Simulation summary

## CuMnLi2P2 (I-42d)
r²SCAN results
total magnetic moment per atom: 0.67 μ_B/atom

## CdNi2Mn (Fm-3m)
r²SCAN results
total magnetic moment per atom: 1.27 μ_B/atom

## Fe2BrF5 (P4/nbm)
r2SCAN+rVV10 results
total magnetic moment per atom: 0.00 μ_B/atom

## BaRu2O6 (F222)
r2SCAN+rVV10 results
total magnetic moment per atom: 0.00 μ_B/atom

## Ag2NaSI (Amm2)
r2SCAN+rVV10 results
total magnetic moment per atom: 0.00 μ_B/atom

## CrO2H (R3m)
r2SCAN+U+rVV10 results
total magnetic moment per atom: 0.00 μ_B/atom

## Ti4H5 (P-43m)
r²SCAN results
total magnetic moment per atom: 0.00 μ_B/atom

## LiAlO2 (I-42d)
r²SCAN results
total magnetic moment per atom: 0.00 μ_B/atom

## MgBa2F6 (P-3m1)
r2SCAN0 results
total magnetic moment per atom: 0.00 μ_B/atom

## Li5MgGe2 (Pmmn)
PBE results
total magnetic moment per atom: 0.00 μ_B/atom

## MnK2OF4 (P4/mmm)
r2SCANh results
total magnetic moment per atom: 0.00 μ_B/atom

## AuSe2Cl (Cmcm)
optB86b-vdW results
total magnetic moment per atom: 0.00 μ_B/atom

## ZrCu3NaS4 (P-43m)
r2SCAN+rVV10 results
total magnetic moment per atom: 0.00 μ_B/atom

## Ir2Ba2Li2O9 (P-3m1)
r²SCAN results
total magnetic moment per atom: 0.00 μ_B/atom

## VSb2 (I4/mcm)
r²SCAN results
total magnetic moment per atom: 0.00 μ_B/atom

## RhZr2H4 (I4/mcm)
r²SCAN results
total magnetic moment per atom: 0.00 μ_B/atom

## IrTi3C2 (P6_3/mmc)
r²SCAN results
total magnetic moment per atom: 0.00 μ_B/atom

## Ti2Ni2Sn (P4/mbm)
r²SCAN results
total magnetic moment per atom: 0.00 μ_B/atom

## Au2Sr5O8 (I4/mmm)
r²SCAN results
total magnetic moment per atom: 0.00 μ_B/atom

## ReCr2B (Cmcm)
r²SCAN results
total magnetic moment per atom: 0.00 μ_B/atom

## Rh3Ca2Si (P6_3/mmc)
r²SCAN results
total magnetic moment per atom: 0.00 μ_B/atom

## C4H6S4 (P-1)
r2SCAN+rVV10 results
total magnetic moment per atom: 0.00 μ_B/atom

## Na3SbF6 (C2/m)
r²SCAN results
total magnetic moment per atom: 0.00 μ_B/atom

## YZrO2N (Pnma)
r²SCAN results
total magnetic moment per atom: 0.00 μ_B/atom

## Ag2Se7S11 (P1)
PBE results
total magnetic moment per atom: 0.00 μ_B/atom

## PtTi (I4_1/amd)
PBE results
total magnetic moment per atom: 0.00 μ_B/atom

## MoZr2B2 (P4/mbm)
r²SCAN results
total magnetic moment per atom: 0.00 μ_B/atom

## Mo3Te3Br (R-3)
r2SCAN+rVV10 results
total magnetic moment per atom: 0.00 μ_B/atom

## Ga4K2O7 (P-31m)
r²SCAN results
total magnetic moment per atom: 0.00 μ_B/atom

## RbBr (P63/mmc)
r2SCAN+rVV10 results
total magnetic moment per atom: 0.00 μ_B/atom

## Sc2B3C (Pmm2)
r2SCAN+rVV10 results
total magnetic moment per atom: 0.00 μ_B/atom

## Y2CaO4 (Fd-3m)
HSE06 results
total magnetic moment per atom: 0.00 μ_B/atom